PET-OMat-S (machine-learned potential) predicts that AuAgPt6 [#123] (-1.5% biaxial strain in the (001) plane) has a ΔE vs. the undeformed cell of 3.543 meV/atom and a mean biaxial stress (tension positive) of -2.461 GPa. PET-OMat-S (machine-learned potential) gives In4NP2As [Pm] (-3% biaxial strain in the (100) plane, other dimensions held) a ΔE vs. the undeformed cell of 22.29 meV/atom and a mean biaxial stress (tension positive) of -5.279 GPa. r2SCAN+D3(BJ) gives PdTeI2 [#11] (+2.25% shear strain between [100] and [010]) a ΔE vs. the undeformed cell of 0.760 meV/atom and a τ_shear of 0.359 GPa. GAM predicts that Ga3B3As4Sb2 [P3m1] (-3.6% biaxial strain in the (0001) plane) has a ΔE vs. the undeformed cell of 25.43 meV/atom and a mean biaxial stress (tension positive) of -5.768 GPa.